Task: estimate the transition-state theory on PBEsol result for a single tantalum adatom at a close-packed step of V(110) (remark: the same calculation in r2SCAN+rVV10 missed its lab check on barriers; the adatom is metastable, as it's lower once it enters or rearranges the surface; the prefactor is assumed, and may be tenfold off; only a scale, as the barrier is under 3 kT).
Answer: rate per path of descending the step by exchange (25 °C) 8.2e+10 s⁻¹, rate per path of descending the step by exchange (100 °C) 1.5e+11 s⁻¹, rate per path of descending the step by exchange (250 °C) 2.8e+11 s⁻¹ and rate per path of descending the step by exchange (400 °C) 4e+11 s⁻¹

Task: estimate the transition-state theory on RPBE with r²SCAN+rVV10's prefactor result for isolated Ag(ads) at step B (triangular microfacet) of Au(111) (remark: the same calculation in r2SCAN+rVV10 missed its lab check on barriers; the prefactor is assumed, and may be tenfold off).
Answer: rate per path of descending the step by exchange (25 °C) 2e+06 s⁻¹, rate per path of descending the step by exchange (100 °C) 3e+07 s⁻¹, rate per path of descending the step by exchange (250 °C) 6.4e+08 s⁻¹ and rate per path of descending the step by exchange (400 °C) 3.5e+09 s⁻¹